Computed values

Formula & Space group & System & Theory & Remark & Result \\
\hline
Ag7Si & Fm-3m & - & MACE-MPA-0 (machine-learned potential) & - & formation energy 0.09 eV per atom \\
MgRu2Al3 & P4/mmm & - & DFT (PBEsol) & - & formation energy -0.49 eV per atom \\
LaYCuZn & F-43m & on the lattice of LaYAgZn & DFT (r2SCAN) & - & density of states within about 0.2 eV of the Fermi level 0.785 states/eV per atom; mean Fermi velocity 3.927 10⁵ m/s \\
In2Se5S & P1 & +2% [001] uniaxial strain & DFT (LDA) & without LO-TO splitting & highest zone-center phonon frequency 293 cm⁻¹ \\